First-principles data

| Crystal | Symmetry | Functional | Remark | Result |
|---|---|---|---|---|
| Bi₉Te₁₃ | Cm, #8 | r2SCAN+rVV10 | - | bulk modulus 11 GPa |
| SmRhO₃ | P2₁/m, #11 | r2SCAN+rVV10 | 4f moments left out | magnetic moment 0.0 μB per atom |